Calculated properties

Ba2O6PbTi (space group Amm2, No. 38), biaxial ε∥ = +1.2%, (100) plane
functional: DFT-PBEsol
volume: 14.6 Å³ per atom

PbSbS2Br (space group C2/m)
functional: DFT-PBEsol
softest optical mode frequency at q = 0 (negative if unstable): 19.31 cm-1

La3LuO6 (space group Cm, No. 8)
functional: MACE-MPA-0 (machine-learned potential)
remark: without LO-TO splitting
highest Γ-point phonon frequency: 513 cm-1

LaLuO3 (space group C2/m, No. 12), -1.5% strain applied along the [010] axis
functional: DFT-PBE
unit cell dimension a: 13.55 angstrom
lattice parameter b: 3.783 angstrom
length of lattice vector c: 6.494 angstrom
crystallographic density Dx: 8.131 g/cm³
average nearest-neighbor distance: 2.257 angstrom
shortest bond length from Lu to its first coordination sphere: 2.102 angstrom

Co3Fe4Mn (space group Cmmm, No. 65)
functional: MACE-MPA-0 (machine-learned potential)
softest optical mode frequency at q = 0 (negative if unstable): 143.6 cm-1

N5Nb4Ta (space group Cm, No. 8), ε = -3% along [001], all other strain components zero
functional: DFT-PBE
calculated Eg: 0.00 eV

6H-SZn, P63mc starting geometry
functional: HSEsol
calculated Eg: 3.26 eV
expt.: band gap = 3.84 eV (6H)

GeHf2O8Ti (space group P-4m2, No. 115)
functional: DFT-PBE
unit cell dimension a: 3.480 angstrom
length of lattice vector c: 10.69 angstrom
crystallographic density Dx: 7.768 g/cm³
average nearest-neighbor distance: 1.969 angstrom

VCo2 (space group P-3m1)
functional: revTPSS
net magnetization: 0.58 μB per atom

CMo2N2Nb (space group P3m1, No. 156), +3% shear, axes [0001] and [11-20]
functional: DFT (r2SCAN)
calculated Eg: 0.00 eV

CNiPb (space group F-43m, No. 216)
functional: DFT-PBE
near-Fermi-level density of states (DOS, window half-width ≈ 0.2 eV): 0.594 states/eV per atom
average vF: 5.239 10⁵ m/s

Ce3HfO8 (space group P4/mmm, No. 123)
functional: DFT-PBE
crystallographic density Dx: 7.811 g/cm³
average nearest-neighbor distance: 2.308 angstrom
unit cell dimension a: 3.786 angstrom
length of lattice vector c: 10.78 angstrom
mean Hf-site bond distance (CN = 8): 2.259 angstrom

CuGa4 (space group Im-3m, No. 229)
functional: DFT-PBEsol
volume: 17.7 Å³ per atom

S6Sn3Te2Zr (space group Cm, No. 8), biaxial ε∥ = +1.2%, (001) plane
functional: DFT-PBE
volume: 28.0 Å³ per atom

Cd2SSe (space group P3m1), at 1.5 GPa
functional: DFT-PBEsol
volumetric strain: -2.459 %

Al3NP2 (space group P3m1)
functional: hybrid DFT (HSE06)
calculated Eg: 0.94 eV

CuInNi (space group P3m1, No. 156)
functional: DFT-PBEsol
unit cell dimension a: 4.269 angstrom
length of lattice vector c: 10.60 angstrom
crystallographic density Dx: 9.416 g/cm³
average nearest-neighbor distance: 2.555 angstrom

O6SnSr2Zr (space group Fm-3m, No. 225)
functional: MACE-MPA-0 (machine-learned potential)
formation enthalpy: -2.87 eV per atom

HgS2Zn (space group P3m1, No. 156), -0.8% strain applied along the [0001] axis
functional: PET-MAD-S 1.6 (machine-learned potential)
softest optical mode frequency at q = 0 (negative if unstable): 38.08 cm-1

BaHf2O6Sr (space group P4/mmm, No. 123), +1.5% (110) biaxial strain, out-of-plane dimension fixed
functional: DFT-PBEsol
average nearest-neighbor distance: 2.245 angstrom
shortest bond length from Hf to its first coordination sphere: 2.063 angstrom
distance from hafnium to the furthest atom in its first coordination sphere: 2.123 angstrom

GePbSSe (space group Pmc21, No. 26), biaxial ε∥ = -1%, (010) plane
functional: PET-OMAD-S (machine-learned potential)
volume: 23.5 Å³ per atom

MgO3Zn2 (space group Cmc21, No. 36), biaxial ε∥ = -1.5%, (001) plane
functional: DFT-PBEsol
unit cell dimension a: 3.213 angstrom
lattice parameter b: 16.58 angstrom
length of lattice vector c: 5.263 angstrom
crystallographic density Dx: 4.810 g/cm³
average nearest-neighbor distance: 1.959 angstrom
shortest bond length from Zn to its first coordination sphere: 1.964 angstrom

Ag3Au3Cu2 (space group P-4m2, No. 115), biaxial ε∥ = -1.5%, (001) plane
functional: DFT-PBE
lattice strain Δd/d0 of the (001) planes: 2.053 %

Ge2Ni2PdRuSi2 (space group Pm, No. 6), under 5 GPa
functional: DFT-PBE
unit cell dimension a: 6.170 angstrom
lattice parameter b: 3.121 angstrom
length of lattice vector c: 11.26 angstrom
crystallographic density Dx: 8.061 g/cm³
average nearest-neighbor distance: 2.362 angstrom
shortest bond length from Ni to its first coordination sphere: 2.297 angstrom

HfN3NbZr (space group I4mm, No. 107), biaxial ε∥ = +0.8%, (001) plane
functional: DFT-PBEsol
unit cell dimension a: 3.189 angstrom
length of lattice vector c: 13.42 angstrom
crystallographic density Dx: 9.843 g/cm³
average nearest-neighbor distance: 2.203 angstrom
shortest bond length from N to its first coordination sphere: 2.143 angstrom
distance from nitrogen to the furthest atom in its first coordination sphere: 2.329 angstrom

hexagonal Mg2Ni (space group P6222, No. 180), -1% strain applied along the [0001] axis
functional: DFT (LDA)
near-Fermi-level density of states (DOS, window half-width ≈ 0.4 eV): 0.453 states/eV per atom
strain-induced change in total energy: 0.680 meV atom⁻¹
stress along the uniaxial loading direction (positive for tension): -1.325 GPa

Co2NiS4 (space group Fd-3m, No. 227)
functional: MACE-MPA-0 (machine-learned potential)
volume: 14.6 Å³ per atom

LuO4Ta (space group P-4m2, No. 115)
functional: SevenNet-l3i5 (machine-learned potential)
remark: without LO-TO splitting
highest Γ-point phonon frequency: 676 cm-1

FeCoMn2 (space group F-43m), -1% biaxial strain in the (111) plane
functional: MEAM (force field)
volume: 11.6 Å³ per atom

Ga3As2Sb (space group Imm2), -1.5% biaxial strain in the (001) plane
functional: DFT-PBEsol
distance from gallium to the furthest atom in its first coordination sphere: 2.623 angstrom
lattice strain Δd/d0 of the (001) planes: 1.346 %

3C-SiC (space group F-43m), at 12 GPa
functional: PW91
remark: doubtful: it includes the strain energy of another functional's geometry
ΔH with respect to P63mc (form 1): 0.560 meV atom⁻¹

O6Sr2TiZr (space group I4/m, No. 87), biaxial ε∥ = +3%, (110) plane
functional: DFT-PBEsol
calculated smallest valence-to-conduction band gap at the same k-point: 2.530 eV